## AgCuIn (space group No. 216)
r2SCAN results
elastic constant C44: 13.14 GPa
Drude plasma energy (mean over directions): 8.818 eV
resistivity times mean free path, ρλ (mean over directions): 7.985 10⁻¹⁶ Ω m²
Poisson's ratio (Hill average): 0.421
longitudinal speed of sound in a polycrystal: 3.464 km/s
transverse speed of sound in a polycrystal: 1.282 km/s

## ordered In0.5Sc0.5N (space group No. 115)
PET-OMAD-S (machine-learned potential) results
elastic constant C44: 55.08 GPa
Poisson's ratio (Hill average): 0.357
longitudinal speed of sound in a polycrystal: 6.076 km/s
transverse speed of sound in a polycrystal: 2.866 km/s
elastic Debye temperature: 390.7 K